Simulation summary

Pb$_{15}$Tm$_{8}$GeSb$_{8}$O$_{48}$(100) surface (P1)
functional: r²SCAN
remark: perhaps lowered by a distortion
surface energy σ: 1.13 J/m^2

orthorhombic perovskite calcium manganite(010) surface
functional: r2SCAN+U
remark: may be polar
surface energy σ: 1.45 J/m^2

HfWRe (Cmcm), (010) surface
functional: r²SCAN
surface energy σ: 2.72 J/m^2

Ba$_{4}$SbCl$_{5}$(011) surface (Immm)
functional: r²SCAN
remark: may be polar
surface energy σ: 0.33 J/m^2

higher manganese silicide Mn$_{4}$Si$_{7}$(112) surface
functional: r²SCAN
surface energy σ: 1.89 J/m^2

Hg4BeSe5 (I-4), (110) surface
functional: r2SCAN+rVV10
surface energy σ: 0.44 J/m^2

ordered Sn$_{0.75}$Si$_{0.25}$(113) surface (P-4m2)
functional: r2SCAN+rVV10
surface energy σ: 0.85 J/m^2

Sr$_{2}$SiSe$_{4}$(010) surface (Ama2)
functional: r2SCAN+rVV10
surface energy σ: 0.57 J/m^2

CdAlAsS(01-18) surface (R3m)
functional: r²SCAN
surface energy σ: 0.69 J/m^2

LiPdBi(103) surface (I4mm)
functional: r²SCAN
surface energy σ: 0.52 J/m^2

InSb$_{2}$Se(210) surface (P4/mmm)
functional: PBEsol
surface energy σ: 0.35 J/m^2

Mo4N3 (Imm2), (100) surface
functional: r²SCAN
surface energy σ: 0.95 J/m^2